At the r2SCAN level, Hf0.5Zr0.5O2:Yb (Pca2₁, 18.8% cation-site substitution, 4.69% of O sites vacant for charge balance) (cell and ions relaxed to zero stress, single Hf13Zr13Yb6O61 SQS cell) (remark: not checked against measurements; the polar phase is strongly distorted) shows a K_VRH of 207 GPa and a GH of 88 GPa.
According to r2SCAN, polar orthorhombic HfO2 (space group Pca2_1) with 12.5% of the cations replaced by Gd and 12.5% by Ta (cell and ions relaxed to zero stress, single Hf24Gd4Ta4O64 SQS cell) (remark: not checked against measurements) has a K_VRH of 194 GPa and a GH of 104 GPa.
According to LDA, polar orthorhombic HfO2 (space group Pca2_1) with 3.12% of the cations replaced by Sc and 3.12% by Nb (cell and ions relaxed to zero stress, single Hf30ScNbO64 SQS cell) (remark: not checked against measurements) has a K_VRH of 236 GPa and a GH of 119 GPa.
According to HSE06, Gd- and F-doped o-HfO2 (Pca2₁), Gd on 3.12% of cation sites and F on 1.56% of anion sites (cell and ions relaxed to zero stress, single Hf31GdO63F SQS cell) (remark: not checked against measurements) has a K_VRH of 217 GPa and a GH of 115 GPa.